Simulation summary

crystal & space group & case & method & remark & result \\
\hline
In$_2$SnMoO$_8$ & No. 65 & - & DFT (r2SCAN) & - & enthalpy of formation -1.9 eV per atom \\
PtCu$_4$ (001) & No. 87 & 3.7 Å slab & optB88-vdW & - & DOS within ~0.2 eV of E$_F$ 0.317 states/eV per atom \\
MnGa$_{12}$ & No. 204 & Co replacing Mn (Co$_\text{Mn}$), 1-in-4 replacement & DFT (PBEsol) & doubtful: two programs disagree under PBEsol & net spin magnetic moment per cell 0.431 Bohr magnetons; maximum spin magnetic moment on a single atom 1.886 Bohr magnetons \\
Be$_2$Cd$_2$STe$_3$ & No. 25 & - & DFT (r2SCAN) & - & electron effective mass 0.20 mₑ \\